Calculated properties

1. gaseous SiH2(NH2), name: amidodihydridosilicon: ωB97M-V//ωB97X-D3(BJ) Si 3p AO contribution to the ionized MO (vertical ionization) 56 %, N 2p AO contribution to the ionized MO (vertical ionization) 19 %, Si 3s AO contribution to the ionized MO (vertical ionization) 13 %, H 1s AO contribution to the ionized MO (vertical ionization) 8 %, hole-orbital RMS radius (vertical ionisation) 1.7 Å
2. an isolated pair of neutral N and Rh atoms, lowest electronic state found, spin-unrestricted: scalar-relativistic r2SCAN expectation value of the total spin-squared operator S² at r = 1 Å 0.00, expectation value of the total spin-squared operator S² at r = 1.1 Å 0.00, expectation value of the total spin-squared operator S² at r = 1.2 Å 0.00, expectation value of the total spin-squared operator S² at r = 1.3 Å 0.00, expectation value of the total spin-squared operator S² at r = 1.4 Å 2.01, expectation value of the total spin-squared operator S² at r = 1.5 Å 2.01